Relaxed structures from a DFT study of interstitial H at the Ga core of the 30° Shockley partial in GaP (F-43m)

They can include metastable forms and reference structures, such as a clean host or a free molecule. Learned potentials proposed many of the starting structures, and made any amorphous part.

The defect in the dipole's cell (Ga288HP288, charge +1), relaxed in r2SCAN:
577
Lattice="20.6184 -18.908 0.9328 19.5518 18.908 -0.8187 0 0 15.4207" pbc="T T T"
P 12.016 9.038 -0.345
Ga 27.621 9.825 -0.275
P 16.533 5.891 -0.176
Ga 25.436 6.672 -0.199
P 18.739 9.029 -0.158
P 25.41 9.027 -0.201
Ga 14.261 9.815 -0.225
Ga 20.966 9.811 -0.152
P 14.286 12.183 -0.201
P 21.069 2.738 -0.067
Ga 16.597 3.535 -0.112
Ga 23.282 3.527 -0.094
P 23.222 5.884 -0.146
Ga 18.764 6.67 -0.145
P 20.969 12.17 -0.119
Ga 16.529 12.963 -0.128
Ga 23.189 12.954 -0.146
P 23.212 15.314 -0.074
Ga 21.18 0.38 0.046
P 16.592 15.327 -0.043
Ga 18.835 16.128 -0.019
P 12.472 -0.447 0.139
Ga 14.627 0.392 0.052
Ga 25.826 -2.756 0.227
Ga 12.494 -2.813 0.276
Ga 10.316 -6.063 0.45
P 30.425 -3.464 0.382
Ga 30.409 -5.856 0.478
P 10.347 -3.749 0.455
P 8.07 -6.743 0.571
Ga 5.864 -2.795 0.687
Ga 32.694 -2.748 0.809
P 5.907 -0.417 0.822
Ga 3.759 0.419 0.927
P 39.637 -0.411 1.062
Ga 37.435 0.395 1.122
P 32.92 -0.388 1.191
P 4.06 2.767 1.154
Ga 6.33 3.537 1.218
P 6.386 5.899 1.318
Ga 33.194 3.619 1.419
P 33.206 5.96 1.469
Ga 8.64 6.654 1.499
P 9.215 -0.607 1.615
P 10.986 2.691 1.623
P 30.963 2.929 1.578
Ga 28.758 6.725 1.613
P 28.745 9.069 1.633
Ga 10.895 9.848 1.558
Ga 13.214 3.525 1.731
P 13.162 5.886 1.657
P 26.559 5.902 1.722
Ga 15.4 6.671 1.737
P 15.386 9.034 1.715
Ga 24.299 9.808 1.735
Ga 30.925 0.633 1.798
P 17.723 2.742 1.839
P 24.404 2.743 1.838
Ga 19.946 3.526 1.848
Ga 26.604 3.544 1.767
P 19.883 5.884 1.791
Ga 22.106 6.668 1.782
P 22.079 9.025 1.771
Ga 17.622 9.814 1.767
P 17.637 12.177 1.801
P 24.295 12.165 1.764
Ga 19.868 12.963 1.819
P 28.876 -0.412 1.862
Ga 24.535 0.385 1.939
P 19.919 15.325 1.9
Ga 22.146 16.125 1.882
P 15.651 -0.405 2.032
P 22.326 -0.409 1.975
Ga 11.306 0.368 1.993
Ga 17.861 0.387 1.99
P 18.013 -16.145 2.118
Ga 20.239 -15.347 2.087
P 20.235 -3.548 2.107
Ga 15.778 -2.763 2.132
Ga 22.458 -2.766 2.11
P 20.298 -12.987 2.162
Ga 15.873 -12.178 2.216
Ga 22.531 -12.202 2.174
P 15.871 -9.826 2.242
P 22.552 -9.839 2.201
Ga 24.788 -9.059 2.245
Ga 18.093 -9.045 2.201
P 18.069 -6.688 2.186
P 24.78 -6.695 2.219
Ga 20.293 -5.906 2.171
P 13.573 -3.566 2.221
P 26.975 -3.543 2.198
Ga 29.211 -2.741 2.237
Ga 13.613 -5.924 2.261
Ga 27.016 -5.909 2.289
Ga 9.191 -2.895 2.307
P 29.28 -9.872 2.391
Ga 11.42 -9.077 2.369
P 11.405 -6.729 2.397
P 31.534 -6.676 2.443
Ga 6.957 -5.964 2.51
Ga 33.786 -5.925 2.65
P 6.975 -3.613 2.561
Ga 7.215 0.386 2.629
P 33.837 -3.556 2.732
Ga 36.103 -2.782 2.823
P 2.733 -0.413 2.86
Ga 0.537 0.399 2.916
P 36.306 -0.416 3.028
Ga 34.121 0.397 3.132
P 7.5 2.704 3.133
P 34.246 2.771 3.322
Ga 32.102 6.72 3.421
H 30.977 0.618 3.479
Ga 9.78 3.438 3.477
Ga 29.873 3.669 3.545
P 9.775 5.829 3.458
P 29.867 5.995 3.537
P 12.016 9.036 3.512
Ga 12.013 6.655 3.56
Ga 14.258 9.819 3.631
Ga 27.631 9.832 3.575
P 14.35 2.737 3.701
P 27.718 2.761 3.695
Ga 16.587 3.524 3.747
P 16.528 5.884 3.68
P 23.228 5.887 3.707
Ga 18.76 6.667 3.711
Ga 25.442 6.681 3.655
P 18.74 9.028 3.696
P 25.416 9.036 3.652
Ga 20.968 9.813 3.703
P 14.279 12.188 3.657
P 20.98 12.176 3.735
Ga 16.522 12.964 3.73
Ga 23.205 12.965 3.708
Ga 27.817 0.395 3.814
P 21.074 2.74 3.784
Ga 23.285 3.53 3.76
P 16.575 15.328 3.817
P 23.257 15.329 3.778
Ga 18.816 16.125 3.839
P 19.004 -0.407 3.909
P 25.628 -0.41 3.901
Ga 14.475 0.387 3.93
Ga 21.208 0.383 3.89
P 21.335 -16.142 4.009
Ga 23.575 -15.345 4.021
Ga 19.115 -2.764 4.025
P 12.231 -0.423 4.037
Ga 16.915 -15.344 4.063
P 16.964 -12.982 4.13
P 23.642 -12.985 4.104
Ga 19.189 -12.196 4.098
P 19.201 -9.835 4.126
Ga 21.43 -9.052 4.125
P 21.414 -6.692 4.107
Ga 16.955 -5.91 4.115
Ga 23.645 -5.914 4.132
P 16.902 -3.553 4.055
P 23.592 -3.553 4.06
Ga 12.441 -2.776 4.136
Ga 25.821 -2.764 4.094
Ga 25.885 -12.207 4.168
P 25.916 -9.839 4.186
Ga 14.761 -9.054 4.182
P 14.739 -6.701 4.173
P 28.171 -6.676 4.243
P 30.437 -3.457 4.245
P 12.547 -9.848 4.265
Ga 28.16 -9.057 4.292
Ga 10.261 -5.905 4.313
Ga 30.413 -5.854 4.335
P 10.222 -3.515 4.325
P 8.062 -6.723 4.425
Ga 5.936 -2.795 4.535
P 6.187 -0.427 4.631
Ga 32.724 -2.763 4.669
Ga 3.941 0.392 4.749
P 39.575 -0.412 4.926
Ga 37.378 0.398 4.995
P 4.091 2.754 4.999
P 33.063 -0.426 5.086
Ga 6.349 3.525 5.058
Ga 31.015 0.628 5.158
P 6.395 5.892 5.162
Ga 33.21 3.626 5.286
P 33.212 5.965 5.335
Ga 8.645 6.654 5.347
Ga 10.895 9.85 5.413
P 10.944 2.667 5.503
P 30.993 2.919 5.457
P 13.15 5.869 5.517
Ga 28.753 6.732 5.485
P 28.743 9.074 5.489
Ga 13.194 3.501 5.596
Ga 26.596 3.546 5.62
P 19.885 5.883 5.644
P 26.554 5.903 5.577
Ga 15.393 6.662 5.592
Ga 22.107 6.666 5.635
P 15.383 9.027 5.568
P 22.078 9.023 5.626
Ga 17.62 9.81 5.62
Ga 24.297 9.804 5.59
P 24.289 12.159 5.624
P 17.729 2.742 5.69
P 24.396 2.742 5.694
Ga 19.95 3.526 5.701
P 17.639 12.173 5.651
Ga 19.87 12.963 5.669
P 19.924 15.325 5.743
Ga 22.152 16.131 5.721
P 15.672 -0.41 5.828
P 22.306 -0.411 5.84
P 29.008 -0.376 5.76
Ga 17.876 0.387 5.811
Ga 24.506 0.385 5.813
Ga 20.229 -15.344 5.945
P 17.999 -16.143 5.977
P 20.294 -12.984 6.019
Ga 22.526 -12.195 6.03
P 18.067 -6.688 6.046
Ga 20.291 -5.908 6.029
P 13.576 -3.571 6.042
P 20.232 -3.549 5.967
Ga 15.78 -2.767 5.971
Ga 22.453 -2.767 5.968
Ga 11.176 0.359 6.043
Ga 15.878 -12.176 6.076
P 15.872 -9.823 6.103
P 22.551 -9.834 6.056
Ga 24.789 -9.054 6.102
Ga 18.093 -9.045 6.06
P 24.785 -6.689 6.075
Ga 13.618 -5.928 6.101
Ga 27.023 -5.901 6.146
P 26.991 -3.531 6.056
Ga 29.234 -2.725 6.108
P 29.282 -9.873 6.244
Ga 11.42 -9.08 6.191
P 11.408 -6.734 6.188
P 31.532 -6.675 6.301
Ga 6.951 -5.976 6.377
Ga 9.158 -2.892 6.375
Ga 33.783 -5.922 6.516
P 6.95 -3.629 6.454
P 33.828 -3.555 6.612
P 2.763 -0.406 6.647
Ga 36.093 -2.777 6.69
Ga 0.559 0.4 6.72
Ga 7.084 0.404 6.683
P 36.28 -0.411 6.923
P 7.463 2.732 7.01
P 9.156 -0.601 7.061
Ga 34.087 0.422 7.063
P 34.246 2.786 7.196
Ga 9.757 3.458 7.346
P 9.767 5.841 7.316
Ga 32.092 6.734 7.282
Ga 29.872 3.623 7.417
P 29.87 5.968 7.39
Ga 12.01 6.659 7.416
P 12.016 9.038 7.366
Ga 27.62 9.824 7.431
P 27.702 2.774 7.547
P 16.533 5.891 7.534
Ga 25.436 6.671 7.514
P 25.41 9.026 7.508
Ga 14.261 9.815 7.485
P 14.287 12.182 7.51
P 14.373 2.736 7.554
P 21.068 2.737 7.642
Ga 16.598 3.534 7.598
Ga 23.282 3.527 7.619
P 23.222 5.884 7.564
Ga 18.764 6.67 7.565
P 18.739 9.029 7.552
Ga 20.966 9.811 7.558
P 20.969 12.17 7.591
Ga 16.53 12.962 7.582
Ga 23.189 12.955 7.564
P 23.212 15.314 7.636
P 25.648 -0.403 7.736
Ga 27.844 0.424 7.659
P 16.594 15.324 7.665
Ga 18.836 16.127 7.69
P 12.472 -0.447 7.849
P 18.967 -0.404 7.771
Ga 14.627 0.392 7.761
Ga 21.181 0.38 7.753
P 21.342 -16.143 7.854
Ga 16.916 -15.342 7.928
Ga 23.582 -15.348 7.864
P 23.595 -3.55 7.913
P 16.886 -3.547 7.912
Ga 19.102 -2.761 7.881
Ga 25.823 -2.757 7.946
P 16.966 -12.981 7.99
P 23.645 -12.988 7.951
Ga 19.19 -12.195 7.956
Ga 25.89 -12.216 8.017
P 19.204 -9.835 7.982
P 25.917 -9.846 8.04
Ga 21.432 -9.052 7.982
Ga 14.751 -9.048 8.039
P 14.725 -6.692 8.031
P 21.417 -6.692 7.963
Ga 16.944 -5.906 7.972
Ga 23.647 -5.911 7.987
Ga 12.494 -2.813 7.986
P 12.528 -9.822 8.122
Ga 28.16 -9.061 8.147
P 28.168 -6.68 8.1
P 30.429 -3.463 8.11
Ga 10.316 -6.063 8.159
Ga 30.409 -5.854 8.194
P 10.347 -3.749 8.165
P 8.07 -6.743 8.278
Ga 5.864 -2.795 8.396
Ga 32.699 -2.711 8.535
P 5.907 -0.417 8.531
Ga 3.759 0.419 8.636
P 39.646 -0.412 8.768
Ga 37.447 0.394 8.83
P 32.869 -0.36 8.932
P 4.06 2.767 8.864
Ga 6.33 3.536 8.928
P 6.386 5.899 9.028
Ga 33.168 3.608 9.153
P 33.203 5.954 9.186
Ga 8.64 6.654 9.21
P 9.214 -0.607 9.324
P 10.986 2.691 9.334
P 30.956 2.887 9.323
Ga 28.752 6.738 9.327
P 28.742 9.079 9.342
Ga 10.895 9.849 9.269
Ga 13.214 3.524 9.441
P 13.162 5.886 9.367
P 26.556 5.902 9.434
Ga 15.401 6.67 9.447
P 15.387 9.032 9.425
Ga 24.299 9.808 9.444
P 17.723 2.742 9.549
Ga 26.605 3.542 9.493
P 19.883 5.884 9.501
Ga 22.106 6.668 9.492
P 22.079 9.026 9.481
Ga 17.622 9.814 9.477
P 17.638 12.176 9.511
P 24.294 12.165 9.473
Ga 19.869 12.963 9.529
P 28.889 -0.397 9.601
P 24.401 2.743 9.55
Ga 19.946 3.526 9.558
P 19.919 15.325 9.609
Ga 22.146 16.125 9.592
P 15.651 -0.404 9.742
P 22.317 -0.41 9.684
Ga 11.306 0.368 9.703
Ga 17.862 0.387 9.699
Ga 24.524 0.385 9.654
P 18.016 -16.146 9.83
Ga 20.24 -15.347 9.798
P 20.233 -3.549 9.817
Ga 15.779 -2.762 9.842
Ga 22.455 -2.766 9.82
P 20.299 -12.987 9.873
Ga 15.868 -12.181 9.931
Ga 22.531 -12.202 9.884
P 22.551 -9.84 9.912
Ga 18.091 -9.046 9.912
P 18.068 -6.689 9.896
P 24.778 -6.696 9.93
Ga 20.291 -5.907 9.881
P 13.574 -3.565 9.931
P 26.972 -3.544 9.911
Ga 30.94 0.628 9.948
P 15.87 -9.827 9.954
Ga 24.787 -9.06 9.956
Ga 13.614 -5.923 9.972
Ga 27.014 -5.907 10
Ga 9.19 -2.894 10.017
Ga 29.201 -2.72 9.954
P 29.28 -9.872 10.102
Ga 11.419 -9.074 10.081
P 11.405 -6.726 10.108
P 31.535 -6.677 10.155
Ga 6.957 -5.965 10.219
P 6.975 -3.613 10.27
Ga 7.214 0.385 10.339
Ga 33.787 -5.921 10.359
P 33.842 -3.556 10.441
Ga 36.108 -2.783 10.533
P 2.736 -0.414 10.569
Ga 0.541 0.399 10.625
P 36.339 -0.423 10.734
Ga 34.149 0.362 10.829
P 7.5 2.704 10.843
P 34.252 2.752 11.032
Ga 32.097 6.724 11.132
Ga 9.78 3.438 11.187
P 9.775 5.828 11.168
P 29.858 6.02 11.248
P 12.016 9.035 11.222
Ga 29.882 3.699 11.258
Ga 12.014 6.655 11.27
Ga 14.259 9.818 11.34
Ga 27.629 9.837 11.286
P 14.35 2.737 11.411
P 27.726 2.756 11.407
P 16.528 5.884 11.39
P 23.227 5.888 11.418
Ga 18.76 6.667 11.422
Ga 25.441 6.682 11.365
P 18.741 9.028 11.407
P 25.415 9.038 11.362
Ga 20.969 9.813 11.413
P 14.281 12.186 11.365
P 20.98 12.176 11.445
Ga 16.523 12.962 11.441
Ga 23.205 12.965 11.419
Ga 27.797 0.374 11.539
P 21.072 2.74 11.495
Ga 16.588 3.524 11.458
Ga 23.283 3.53 11.471
P 16.579 15.325 11.528
P 23.257 15.329 11.489
Ga 18.818 16.124 11.55
P 19.001 -0.407 11.62
P 25.604 -0.41 11.614
Ga 14.475 0.387 11.64
Ga 21.205 0.383 11.601
P 21.337 -16.142 11.719
Ga 23.575 -15.345 11.731
Ga 19.114 -2.764 11.736
P 12.232 -0.422 11.748
Ga 16.909 -15.348 11.772
P 16.965 -12.985 11.841
P 23.643 -12.985 11.815
Ga 19.188 -12.197 11.808
P 19.201 -9.836 11.836
Ga 21.429 -9.053 11.835
P 21.412 -6.693 11.818
Ga 16.955 -5.909 11.825
Ga 23.643 -5.915 11.843
P 16.902 -3.552 11.766
P 23.586 -3.555 11.77
Ga 12.441 -2.775 11.846
Ga 25.813 -2.762 11.803
Ga 25.886 -12.206 11.879
P 25.917 -9.839 11.897
Ga 14.761 -9.051 11.893
P 14.74 -6.699 11.884
P 30.442 -3.452 11.949
P 12.548 -9.844 11.975
Ga 28.161 -9.055 12.002
P 28.172 -6.675 11.953
Ga 10.261 -5.903 12.024
Ga 30.413 -5.844 12.043
P 10.222 -3.513 12.035
P 8.061 -6.719 12.135
Ga 5.936 -2.795 12.246
P 6.187 -0.428 12.342
Ga 32.732 -2.742 12.372
Ga 31.008 0.624 12.432
Ga 3.94 0.391 12.46
P 39.585 -0.414 12.638
Ga 37.391 0.396 12.702
P 4.091 2.754 12.71
P 33.057 -0.417 12.772
Ga 6.348 3.525 12.769
P 6.395 5.892 12.872
Ga 33.189 3.614 12.977
P 33.211 5.958 13.038
P 30.992 2.871 13.131
Ga 8.645 6.654 13.057
Ga 10.895 9.85 13.122
P 10.943 2.667 13.214
P 13.15 5.869 13.227
Ga 28.748 6.744 13.193
P 28.741 9.083 13.202
Ga 13.194 3.5 13.307
Ga 26.598 3.546 13.316
P 26.553 5.905 13.286
Ga 15.393 6.662 13.302
Ga 22.107 6.666 13.345
P 15.383 9.027 13.278
P 22.078 9.024 13.337
Ga 17.62 9.81 13.332
Ga 24.297 9.804 13.301
P 24.289 12.159 13.335
P 29.064 -0.346 13.439
P 17.728 2.742 13.401
P 24.395 2.744 13.404
Ga 19.949 3.526 13.412
P 19.885 5.884 13.355
P 17.639 12.173 13.363
Ga 19.871 12.963 13.38
Ga 22.152 16.13 13.433
P 15.672 -0.41 13.54
Ga 17.876 0.387 13.522
Ga 24.496 0.386 13.522
P 19.924 15.325 13.456
P 22.298 -0.411 13.553
P 18.003 -16.145 13.684
Ga 20.23 -15.344 13.655
P 20.295 -12.984 13.728
Ga 22.527 -12.194 13.74
Ga 20.29 -5.908 13.74
P 20.23 -3.55 13.678
Ga 15.781 -2.767 13.681
Ga 22.452 -2.768 13.678
Ga 15.874 -12.178 13.782
P 15.872 -9.825 13.813
P 22.552 -9.833 13.767
Ga 24.789 -9.053 13.812
Ga 18.093 -9.045 13.769
P 18.067 -6.688 13.757
P 24.786 -6.688 13.785
Ga 13.618 -5.927 13.811
P 13.577 -3.57 13.753
P 26.994 -3.527 13.76
Ga 29.228 -2.687 13.792
Ga 11.176 0.359 13.753
Ga 11.419 -9.077 13.901
P 11.408 -6.731 13.899
Ga 27.024 -5.895 13.852
P 29.282 -9.873 13.954
P 31.532 -6.675 14.007
Ga 6.951 -5.976 14.089
Ga 9.158 -2.892 14.086
Ga 33.784 -5.924 14.221
P 6.95 -3.629 14.166
P 33.834 -3.558 14.311
Ga 36.095 -2.777 14.398
P 2.762 -0.406 14.361
Ga 0.559 0.399 14.435
Ga 7.083 0.404 14.394
P 36.287 -0.412 14.627
Ga 34.095 0.423 14.716
P 7.462 2.732 14.721
P 9.156 -0.601 14.771
P 34.248 2.784 14.888
P 9.767 5.841 15.026
Ga 32.093 6.734 14.98
Ga 9.757 3.458 15.056
Ga 29.876 3.621 15.06
P 29.872 5.966 15.089
Ga 12.01 6.659 15.126
P 27.706 2.776 15.248
Ga 27.849 0.423 15.307
P 14.373 2.736 15.264
P 25.654 -0.402 15.438
P 18.967 -0.404 15.484
P 21.341 -16.143 15.565
Ga 16.917 -15.343 15.631
Ga 23.582 -15.348 15.575
P 16.886 -3.547 15.623
P 23.597 -3.549 15.623
Ga 19.102 -2.761 15.592
P 16.966 -12.982 15.697
P 23.645 -12.988 15.661
Ga 19.19 -12.195 15.665
Ga 25.89 -12.216 15.727
P 19.205 -9.835 15.692
P 25.917 -9.846 15.75
Ga 21.433 -9.051 15.692
Ga 14.751 -9.048 15.747
P 14.725 -6.692 15.741
P 21.418 -6.691 15.673
Ga 16.944 -5.906 15.682
Ga 23.649 -5.91 15.696
P 12.529 -9.822 15.83
P 28.169 -6.68 15.808
Ga 28.16 -9.061 15.856
